Simulation summary

formula  space group  functional  VB1–VB2 splitting [eV]
C14H20N2O2  P21/c  r²SCAN+rVV10  0.00